[PBEsol] Ga2NP (P3m1), magnesium replacing gallium (MgGa) (next to 1 N), 1 of 18 replaced: lattice constant a = 3.478 Å, lattice constant c = 5.913 Å, mean distance from the doped site to its nearest neighbour = 1.978 Å, change in volume per atom = -0.168 %
[r²SCAN] Hf2CN (P4/mmm): lattice constant a = 3.234 Å, lattice constant c = 4.570 Å
[PBEsol] Ga4NPAs2 (I-4): lattice constant a = 5.337 Å, lattice constant c = 10.45 Å
[r²SCAN] TiNbC2 (R-3m): lattice constant a = 3.122 Å, lattice constant c = 15.25 Å
[rev-vdW-DF2] MoWSe4 (P-3m1), chromium replacing tungsten (CrW), 25% Cr doping (remark: doubtful): lattice constant a = 3.291 Å, lattice constant c = 26.03 Å, mean distance from the doped site to its 6 nearest neighbours = 2.450 Å, change in volume per atom = -1.098 %
[PBEsol] SnSi2Ge3 (P3m1): lattice constant a = 4.049 Å, lattice constant c = 9.956 Å
[LDA] CuAl5 (P2/m): lattice constant a = 4.816 Å, lattice constant b = 2.793 Å, lattice constant c = 6.653 Å, density = 3.684 g/cm³, mean distance to the nearest neighbour = 2.676 Å, β of the conventional cell = 91.62 °
[PBEsol] LiYHfZr (P3m1): lattice constant a = 3.220 Å, lattice constant c = 10.60 Å